{"compound": "CaZr4O9", "space_group": "C2/m, monoclinic", "method": "DFT (r2SCAN)", "shear modulus [GPa]": 58.5, "Young's modulus [GPa]": 156, "Poisson ratio": 0.33, "density [g/cm³]": 5.24, "hydrostatic bulk modulus [GPa]": 151, "universal anisotropy index": 1.3}
{"compound": "HfZrTiNi3PdAs4", "space_group": "Pm, monoclinic", "method": "DFT (r2SCAN)", "shear modulus [GPa]": 70.0, "Young's modulus [GPa]": 181, "Poisson ratio": 0.29, "density [g/cm³]": 8.54, "hydrostatic bulk modulus [GPa]": 144, "universal anisotropy index": 0.11}
{"compound": "TaMnRuSi", "space_group": "F-43m, cubic", "method": "DFT (r2SCAN)", "shear modulus [GPa]": 135, "Young's modulus [GPa]": 348, "Poisson ratio": 0.29, "density [g/cm³]": 11.4, "hydrostatic bulk modulus [GPa]": 274, "universal anisotropy index": 0.04}
{"compound": "YNbRu2", "space_group": "Fm-3m", "method": "DFT (r2SCAN)", "shear modulus [GPa]": 67.7, "Young's modulus [GPa]": 181, "Poisson ratio": 0.33, "density [g/cm³]": 9.19, "hydrostatic bulk modulus [GPa]": 180, "universal anisotropy index": 0.92}
{"compound": "Ti3Mn2Rh", "space_group": "P4/mmm", "method": "DFT (r2SCAN)", "shear modulus [GPa]": 67.5, "Young's modulus [GPa]": 178, "Poisson ratio": 0.32, "density [g/cm³]": 7.22, "hydrostatic bulk modulus [GPa]": 162, "universal anisotropy index": 0.93}
{"compound": "InTi4Te8", "space_group": "R-3m, rhombohedral", "method": "r2SCAN+rVV10", "shear modulus [GPa]": 19.9, "Young's modulus [GPa]": 47.3, "Poisson ratio": 0.19, "density [g/cm³]": 5.71, "hydrostatic bulk modulus [GPa]": 22.3, "universal anisotropy index": 1.4}
{"compound": "BaCuCrF7", "space_group": "Cc, monoclinic", "method": "r2SCAN+U", "shear modulus [GPa]": 28.5, "Young's modulus [GPa]": 75.2, "Poisson ratio": 0.32, "density [g/cm³]": 4.93, "hydrostatic bulk modulus [GPa]": 68.0, "universal anisotropy index": 0.84}
{"compound": "La4Co3RuSi4", "space_group": "P-4m2, tetragonal", "method": "DFT (r2SCAN)", "shear modulus [GPa]": 37.6, "Young's modulus [GPa]": 91.6, "Poisson ratio": 0.22, "density [g/cm³]": 6.38, "hydrostatic bulk modulus [GPa]": 43.0, "universal anisotropy index": 2.9}
{"compound": "Sr4Ir", "space_group": "Cmce, orthorhombic", "method": "r2SCAN+rVV10", "shear modulus [GPa]": 10.0, "Young's modulus [GPa]": 25.0, "Poisson ratio": 0.25, "density [g/cm³]": 4.09, "hydrostatic bulk modulus [GPa]": 16.7, "universal anisotropy index": 0.59}
{"compound": "Hf2MnAl", "space_group": "P4/mmm, tetragonal", "method": "DFT (r2SCAN)", "shear modulus [GPa]": 76.4, "Young's modulus [GPa]": 195, "Poisson ratio": 0.28, "density [g/cm³]": 10.7, "hydrostatic bulk modulus [GPa]": 144, "universal anisotropy index": 0.34}
{"compound": "Tb7PtI12", "space_group": "R-3", "method": "r2SCAN+rVV10", "shear modulus [GPa]": 15.7, "Young's modulus [GPa]": 38.8, "Poisson ratio": 0.24, "density [g/cm³]": 6.44, "hydrostatic bulk modulus [GPa]": 24.5, "universal anisotropy index": 0.25}
{"compound": "Mg2IrSi", "space_group": "P63/mmc", "method": "DFT (r2SCAN)", "shear modulus [GPa]": 77.1, "Young's modulus [GPa]": 190, "Poisson ratio": 0.23, "density [g/cm³]": 6.72, "hydrostatic bulk modulus [GPa]": 108, "universal anisotropy index": 0.32}
{"compound": "C7H12N6", "space_group": "P-1, triclinic", "method": "r2SCAN+rVV10", "shear modulus [GPa]": 11.1, "Young's modulus [GPa]": 28.2, "Poisson ratio": 0.27, "density [g/cm³]": 1.52, "hydrostatic bulk modulus [GPa]": 17.5, "universal anisotropy index": 4.3}
{"compound": "BiNbO4", "space_group": "C2/c, monoclinic", "method": "DFT (r2SCAN)", "shear modulus [GPa]": 50.5, "Young's modulus [GPa]": 135, "Poisson ratio": 0.34, "density [g/cm³]": 7.69, "hydrostatic bulk modulus [GPa]": 133, "universal anisotropy index": 1.0, "observed": "BiNbO4 (phase not stated): density = 7.297 g/cm³ (from XRD lattice parameters)"}
{"compound": "Pd2AuSn4", "space_group": "R-3m, rhombohedral", "method": "DFT (r2SCAN)", "shear modulus [GPa]": 26.9, "Young's modulus [GPa]": 73.5, "Poisson ratio": 0.37, "density [g/cm³]": 9.55, "hydrostatic bulk modulus [GPa]": 93.3, "universal anisotropy index": 0.36}
{"compound": "K3MoO3(PO4)", "space_group": "C2/m", "method": "DFT (r2SCAN)", "shear modulus [GPa]": 20.0, "Young's modulus [GPa]": 51.3, "Poisson ratio": 0.28, "density [g/cm³]": 3.21, "hydrostatic bulk modulus [GPa]": 38.6, "universal anisotropy index": 0.85}
{"compound": "La2Ru2Ir3B4", "space_group": "Fmmm, orthorhombic", "method": "DFT (r2SCAN)", "shear modulus [GPa]": 101, "Young's modulus [GPa]": 261, "Poisson ratio": 0.29, "density [g/cm³]": 11.5, "hydrostatic bulk modulus [GPa]": 205, "universal anisotropy index": 0.15}
{"compound": "Ti2NiAu", "space_group": "P4mm", "method": "DFT (r2SCAN)", "shear modulus [GPa]": 63.9, "Young's modulus [GPa]": 169, "Poisson ratio": 0.32, "density [g/cm³]": 9.66, "hydrostatic bulk modulus [GPa]": 157, "universal anisotropy index": 0.80}
{"compound": "ScZr2B6", "space_group": "P6/mmm, hexagonal", "method": "DFT (r2SCAN)", "shear modulus [GPa]": 232, "Young's modulus [GPa]": 520, "Poisson ratio": 0.12, "density [g/cm³]": 5.29, "hydrostatic bulk modulus [GPa]": 227, "universal anisotropy index": 0.10}
{"compound": "Zr4PtZn", "space_group": "I422, tetragonal", "method": "DFT (r2SCAN)", "shear modulus [GPa]": 24.7, "Young's modulus [GPa]": 69.6, "Poisson ratio": 0.41, "density [g/cm³]": 8.61, "hydrostatic bulk modulus [GPa]": 125, "universal anisotropy index": 2.0}
{"compound": "PtAu2Zn4", "space_group": "Cmmm", "method": "DFT (r2SCAN)", "shear modulus [GPa]": 35.6, "Young's modulus [GPa]": 97.9, "Poisson ratio": 0.37, "density [g/cm³]": 12.4, "hydrostatic bulk modulus [GPa]": 128, "universal anisotropy index": 1.5}
{"compound": "Y4ZnIn", "space_group": "P4/mmm, tetragonal", "method": "DFT (r2SCAN)", "shear modulus [GPa]": 34.6, "Young's modulus [GPa]": 85.2, "Poisson ratio": 0.23, "density [g/cm³]": 5.33, "hydrostatic bulk modulus [GPa]": 52.6, "universal anisotropy index": 0.82}
{"compound": "Ca3AgAu2", "space_group": "Cmmm, orthorhombic", "method": "DFT (r2SCAN)", "shear modulus [GPa]": 19.4, "Young's modulus [GPa]": 51.5, "Poisson ratio": 0.33, "density [g/cm³]": 7.19, "hydrostatic bulk modulus [GPa]": 49.9, "universal anisotropy index": 0.09}
{"compound": "Ba3In3Al", "space_group": "C2/m, monoclinic", "method": "DFT (r2SCAN)", "shear modulus [GPa]": 14.4, "Young's modulus [GPa]": 36.7, "Poisson ratio": 0.27, "density [g/cm³]": 5.05, "hydrostatic bulk modulus [GPa]": 26.6, "universal anisotropy index": 1.5}
{"compound": "Ni2AuZn3", "space_group": "P4/mmm, tetragonal", "method": "DFT (r2SCAN)", "shear modulus [GPa]": 40.7, "Young's modulus [GPa]": 112, "Poisson ratio": 0.38, "density [g/cm³]": 10.9, "hydrostatic bulk modulus [GPa]": 152, "universal anisotropy index": 2.2}
{"compound": "NiPtS4", "space_group": "P2/m, monoclinic", "method": "r2SCAN+rVV10", "shear modulus [GPa]": 25.1, "Young's modulus [GPa]": 64.1, "Poisson ratio": 0.28, "density [g/cm³]": 5.69, "hydrostatic bulk modulus [GPa]": 32.5, "universal anisotropy index": 8.7}
{"compound": "Ca2MnPtO6", "space_group": "C2/m", "method": "r2SCAN+U", "shear modulus [GPa]": 45.2, "Young's modulus [GPa]": 125, "Poisson ratio": 0.39, "density [g/cm³]": 6.40, "hydrostatic bulk modulus [GPa]": 181, "universal anisotropy index": 17}
{"compound": "ScMg2Ga6", "space_group": "P6/mmm, hexagonal", "method": "DFT (r2SCAN)", "shear modulus [GPa]": 24.5, "Young's modulus [GPa]": 65.9, "Poisson ratio": 0.34, "density [g/cm³]": 5.32, "hydrostatic bulk modulus [GPa]": 68.7, "universal anisotropy index": 0.41}
{"compound": "Li2GeF6", "space_group": "P321, trigonal", "method": "DFT (r2SCAN)", "shear modulus [GPa]": 28.3, "Young's modulus [GPa]": 71.5, "Poisson ratio": 0.26, "density [g/cm³]": 3.60, "hydrostatic bulk modulus [GPa]": 49.3, "universal anisotropy index": 0.13}
{"compound": "KAu4In2", "space_group": "I4/mcm", "method": "DFT (r2SCAN)", "shear modulus [GPa]": 22.4, "Young's modulus [GPa]": 61.0, "Poisson ratio": 0.36, "density [g/cm³]": 10.9, "hydrostatic bulk modulus [GPa]": 65.7, "universal anisotropy index": 0.54}
{"compound": "Sr2VO(PO4)2", "space_group": "Cc, monoclinic", "method": "r2SCAN+U", "shear modulus [GPa]": 56.6, "Young's modulus [GPa]": 144, "Poisson ratio": 0.27, "density [g/cm³]": 4.25, "hydrostatic bulk modulus [GPa]": 104, "universal anisotropy index": 0.64}
{"compound": "SrZnB2O5", "space_group": "C2, monoclinic", "method": "DFT (r2SCAN)", "shear modulus [GPa]": 31.0, "Young's modulus [GPa]": 80.8, "Poisson ratio": 0.30, "density [g/cm³]": 3.97, "hydrostatic bulk modulus [GPa]": 63.3, "universal anisotropy index": 2.7}